{"formula": "dolomite-type MgSn(BO3)2", "xc": "DFT-HSE06", "theoretical minimum vertical gap between the valence and conduction bands [eV]": 6.00, "mass per unit volume [g/cc]": 4.51, "decomposition energy (negative if stable) [meV atom⁻¹]": -18}
{"formula": "Sr4Ni2V2O11", "sg": "R-3m, #166", "xc": "DFT-r2SCAN", "mean atomic volume [Å³/atom]": 13.1}